Computed values

When the (100) face of O6 Sc1 Ta1 Ti1 in P4_2nm (4.7 Å film) is calculated with r²SCAN, the EA is 4.34 eV.

We ran HSE06 on ruthenium at the aluminum position (site 2 of 2) in D022 titanium trialuminide (1 in 27) and found that its density of electronic states g(E) within roughly 0.4 eV on either side of the Fermi level is 0.355 states/eV per atom.